First-principles data

optB88-vdW//rev-vdW-DF2 predicts that the surface reaction cyclo[CH2CH2CH2CH2CH2CH2CH2CH](ads) → cyclo[CH2CH2CH2CH2CH2CH2CHCH](ads) + H(ads) on Ru(0001) (remark: not checked against measurements) has a reaction energy (each species adsorbed separately) of -0.59 eV.
optB88-vdW//rev-vdW-DF2 gives the reaction Rh(hfac)(CO)2* + O* → Rh(CO)2* + CF3C(O)2CHC(CF3)O* on Rh(211) (hfac: hexafluoroacetylacetonate) (remark: this method puts whole depositions too far uphill) a reaction energy (each species adsorbed separately) of 0.53 eV.
HSE06-D3(BJ)//r²SCAN+rVV10 gives the reaction O-H* + MoOCl4 → O-MoOCl3* + HCl at a full inhibitor layer of butylphosphonic acid (bound by BuPO3H2 + OH* → PC4H10O3* + H2O; 5.4 per nm²), less one molecule per cell, on a-Al2O3 with a surface OH coverage of 7.2 per nm² (1.11 nm² supercell) (remark: not checked against measurements; one patch of a glass that a learned potential made; the reference layer relaxed to a lower form; the slab has a lower form) a reaction energy (from the separated reactants to the separated products) of 0.14 eV.
rev-vdW-DF2 predicts that the reaction TaCp(CO)* → Ta(Cp)* + CO* on Si-terminated TaSi2(10-12) (remark: this method puts whole depositions too far uphill; the surface itself rearranges) has a reaction energy (each species adsorbed separately) of -0.09 eV.
HSE06-D3(BJ)//r²SCAN+rVV10 predicts that the reaction CH3* + H* → CH4(g) (recombinative desorption) at two neighbouring top atoms (Ga-CH3 and Ga-H) on otherwise hydrogen-terminated GaN(0001) surface with one substitutional indium atom on the nearest same-sublattice top-layer site not bonded to the reaction site (H-covered to 0.75 monolayer, 1.05 nm² periodic surface cell) (remark: not checked against measurements) has a reaction energy (to the separated products) of 2.26 eV, a reaction energy (to the adsorbed products, before desorption) of 2.09 eV and a desorption energy of the gaseous product of 0.18 eV.
rev-vdW-DF2 gives Rh(CH2CHCH2)3* → Rh(CH2CHCH2)2(CH2CHCH)* + H* on Al/Rh-terminated RhAl(110) (remark: this method puts whole depositions too far uphill) a reaction energy (each species adsorbed separately) of -1.66 eV.
HSE06-D3(BJ)//r²SCAN+rVV10 gives the reaction OH* + benzotriazole → C6H4N3* + H2O on a-HfO2 with a surface OH coverage of 6.7 per nm² (1.19 nm² supercell) (remark: not checked against measurements; one patch of a glass that a learned potential made) a reaction energy (from the separated reactants to the separated products, with the surface annealed) of -0.28 eV.
ωB97M-V//r²SCAN+rVV10 with a CCSD(T) cluster correction gives the reaction O-H* + (O)2GaMe* → (O)3Ga* + CH4 (later ligand exchange; following O-H* + GaMe3 → O-GaMe2* + CH4 and then O-H* + O-GaMe2* → (O)2GaMe* + CH4; the grafted Ga is bonded to two O of the surface) on OH-terminated amorphous SiO2 (4.1 OH/nm²) (1.45 nm² surface cell) (remark: not checked against measurements; may be largely strain; one patch of a glass that a learned potential made) a reaction energy (to the separated products) of 1.44 eV, a reaction energy (to the adsorbed products, before desorption) of 1.19 eV and a desorption energy of the gaseous product of 0.24 eV.
optB88-vdW//rev-vdW-DF2 gives the reaction Ir(C2H4)2(Cp)* + H* → Ir(C2H4)2* + CpH* on Ir(111) (remark: this method puts whole depositions too far uphill) a reaction energy (each species adsorbed separately) of -2.29 eV.
rev-vdW-DF2 predicts that CH3CH2CHC(ads) → CH3CHCHC(ads) + H(ads) on Al-terminated RuAl(100) (remark: not checked against measurements) has a reaction energy (each species adsorbed separately) of -0.05 eV.
RPBE//r²SCAN+rVV10 gives the reaction Ge2H6(g) + Cl* → GeH3* + GeH3Cl(g) (exchange with a surface group; the two bonds swap partners) at a surface Si atom on chlorine-covered silicon (001) 2×1 surface (2.36 nm² surface cell) (remark: not checked against measurements; other bonds change too; the product isn't quite the equation's) a reaction energy (from the separated reactants to the separated products) of 1.47 eV and a reaction energy (from the separated reactants to the adsorbed products, before desorption) of 2.71 eV.
rev-vdW-DF2 predicts that NH3* + F* -> NH2* + HF* on Al/Co-terminated CoAl (110) (remark: not checked against measurements) has a reaction energy (each species adsorbed separately) of 0.94 eV.
RPBE//r²SCAN+rVV10 gives the reaction Hf(OiPr)4 → C12H27HfO4* + H* (by C-H scission; Hf(OiPr)4 = tetraisopropoxohafnium) on bare copper(111) (1.48 nm² supercell) (remark: not checked against measurements) a reaction energy (from the separated reactants to the adsorbed products) of 1.98 eV.
r²SCAN+rVV10 predicts that the reaction Si-Si + NH3 → Si-NH2 + H-Si of one molecule with one Si-Si bond in a-Si:H supercell of composition H12Si108 (hydrogen atomic fraction 10%) (at one 2.45 Å bond picked for a low product, with the attacked Si bonded to 1 H and 3 Si, and the leaving Si to 4 Si at angles of 109°, 119° and 122° to the bond) (remark: this method missed its lab check on reaction energies; a learned potential made the glass; some cells of the glass have a lower form; the energy may include a settling of the glass) has a reaction energy (from the free gas and the empty glass, negative if favourable) of -1.67 eV.
rev-vdW-DF2 gives the elementary step CpH* → (Cp)* + H* on the Si termination of Mo3Si(110) (remark: not checked against measurements) a reaction energy (each species adsorbed separately) of 0.40 eV.
optB88-vdW//rev-vdW-DF2 gives F transfer from adsorbed SiF2I to the Ni/Si-terminated NiSi(010) surface (unit cell with b < a < c) to give SiFI* and F* (remark: not checked against measurements) a reaction energy (each species adsorbed separately) of -0.57 eV.
r²SCAN+rVV10 gives the reaction O-H* + HfCl4 → O-HfCl3* + HCl at a full inhibitor layer of 3-hexyne (bound by hexyne + H* → C6H11*; 2.7 per nm²), less one molecule per cell, on a-TiO2 with a surface OH coverage of 4.1 per nm² (1.46 nm² supercell) (remark: not checked against measurements; one patch of a glass that a learned potential made) a reaction energy (from the separated reactants to the adsorbed products) of -1.27 eV.
rev-vdW-DF2//r²SCAN+rVV10 gives the reaction SiH2* → SiH* + H* (decomposition of an adsorbed fragment; the group's H moves to a surface Ge atom that is bonded to its site) bridging neighbouring atoms of two dimers in one row (Ge and Ge) on otherwise adsorbate-free Ge(001)-2×1 at +1.5% in-plane strain (2.64 nm² surface cell) (remark: not checked against measurements) a reaction energy (to the product, at the best site found) of -0.46 eV.
rev-vdW-DF2//r²SCAN+rVV10 gives the ligand transfer F* + Sn(acac)2 → acac* + SnF(acac), which hands acac to a top Zr atom (originally bonded to 6 F) on (-111) surface of β-ZrF4 (1.80 nm² surface cell) (remark: not checked against measurements) a reaction energy (from the separated reactants to the separated products) of -0.51 eV, a reaction energy (from the separated reactants to the adsorbed products, before desorption) of -1.63 eV and a desorption energy of the gaseous product of 1.12 eV.
RPBE//rev-vdW-DF2 gives CH3F(a) → CH3(a) + F(a) on the Si-terminated (112) face of the tetragonal polymorph of MoSi2 (remark: not checked against measurements) a reaction energy (each species adsorbed separately) of -2.93 eV.
r²SCAN+rVV10//rev-vdW-DF2 gives the reaction CH3CHC(O)CHCHCCH* + O* → CH2CHC(O)CHCHCCH* + OH* on Mo(110) (remark: not checked against measurements) a reaction energy (each species adsorbed separately) of 0.49 eV.
rev-vdW-DF2 gives CH3NCH2(ads) → CH3NCH(ads) + H(ads) on Si-terminated CoSi2(111) (remark: not checked against measurements) a reaction energy (each species adsorbed separately) of -0.07 eV.
r²SCAN+rVV10 gives the reaction [C4H9S]* + Mo(PhEt)2 → [C4H9S]Mo(PhEt)* + PhEt (Mo(PhEt)2 = bis(ethylbenzene)molybdenum) at a full inhibitor layer of butanethiol (bound by BuSH → C4H9S* + ½ H2; 5.6 per nm²), less one molecule per cell, on clean TiN(100) (1.78 nm² supercell) (remark: not checked against measurements; a product has no bond to the surface, and might desorb; a structure isn't fully relaxed; the reference layer relaxed to a lower form) a reaction energy (from the separated reactants to the separated products) of 1.46 eV.
r²SCAN on r²SCAN+rVV10 geometries gives the reaction Si-CH3 + HF → Si-F + CH4 of one molecule with one Si-CH3 bond in Si22C22O33H66 model of organosilicate glass (SiCOH) with a methyl-to-silicon ratio of 1 (one bond chosen for a low TS, 1.85 Å long, coordination 2 O + 2 C at the attacked Si and 3 H + 1 Si at the leaving C, angles to the bond at that C 111°, 111°, 113°) (remark: the same calculation in r2SCAN+rVV10 missed its lab check on reaction energies; the glass is a bond-switching model) a reaction energy (from the free gas and the empty glass, with the by-product removed to the gas, negative if favourable) of -1.76 eV.
r²SCAN+rVV10 predicts that the reaction Si-H + HCl → Si-Cl + H2 of one molecule with one Si-H bond in a-SiCN:H with 39 at.% H (modeled as Si36N22C28H54) (at one 1.49 Å Si–H bond selected for a low transition-state energy, attacked Si coordinated by 1 H, 1 N and 2 C, leaving H by 1 Si) (remark: this method missed its lab check on reaction energies; the glass is a bond-switching model) has a reaction energy (from the free gas and the empty glass, with the by-product removed to the gas, negative if favourable) of -1.16 eV.
rev-vdW-DF2 predicts that the reaction of adsorbed TaCl2 with adsorbed H to form adsorbed TaCl and adsorbed HCl on the Al-terminated (110) facet of Al3Ta (remark: this method puts whole depositions too far uphill) has a reaction energy (each species adsorbed separately) of 1.69 eV.
optB88-vdW//rev-vdW-DF2 predicts that the PtSi(011) surface reaction cyclo[C(CH3)(SiI3)CHCHCHCH]* → cyclo[C(CH3)(SiI2)CHCHCHCH]* + I* (silicon termination, unit cell with b < a < c) (remark: not checked against measurements) has a reaction energy (each species adsorbed separately) of -1.72 eV.
optB88-vdW//rev-vdW-DF2 predicts that the formation of SiFI* and an adsorbed iodine atom from SiFI2* on silicon-terminated C49-type TiSi2(021) (Miller indices for a < c < b) (remark: not checked against measurements) has a reaction energy (each species adsorbed separately) of -0.77 eV.
HSE06-D3(BJ)//r²SCAN+rVV10 gives the reaction CH3* + H* → CH2* + H2(g) (elimination from an adsorbed fragment; the group's H leaves with the other site's H, and its C atom bonds to that site) at two neighbouring atoms of a step's edge (Si-CH3 and Si-H) on stepped (000-1) surface of 4H-SiC (bilayer step height), all other surface sites capped by H (2.62 nm² surface cell) (remark: not checked against measurements) a reaction energy (to the separated products) of 2.82 eV, a reaction energy (to the adsorbed products, before desorption) of 2.75 eV and a desorption energy of the gaseous product of 0.07 eV.
rev-vdW-DF2 predicts that *CH2CO → *CH2C + *O over W(110) (remark: not checked against measurements) has a reaction energy (each species adsorbed separately) of -1.66 eV.
RPBE//rev-vdW-DF2 gives the reaction Mo(NH2)* → Mo* + NH2* on Mo/N-terminated β-Mo2N(001) (remark: this method puts whole depositions too far uphill) a reaction energy (each species adsorbed separately) of 0.47 eV.
PBE0-D3(BJ) on r²SCAN+rVV10 geometries predicts that the reaction Si-C + H2 → Si-H + H-C of one molecule with one Si-C bond in amorphous silicon oxycarbide with 9% C and no H (modelled as Si42C10O64) (at one 1.89 Å bond picked as typical, with the attacked Si bonded to 2 O and 2 C, and the leaving C to 4 Si at angles of 84°, 103° and 112° to the bond) (remark: the same calculation in r2SCAN+rVV10 missed its lab check on reaction energies; the glass is a bond-switching model) has a reaction energy (from the free gas and the empty glass, negative if favourable) of 0.57 eV.